Cu2Ba2SSe2 (C2/m) was studied in r2SCAN meta-GGA, where its a-axis length equals 12.31 Å, its length of lattice vector b equals 4.184 Å, its unit-cell edge length c equals 7.777 Å, its theoretical density equals 5.738 g/cc, its avg. NN distance rNN equals 2.598 Å and its β (conventional cell) equals 121.2 °.

Within revM11, BiZnI (Cmcm) (remark: doubtful) is found to have a calculated Eg^dir of 4.998 eV.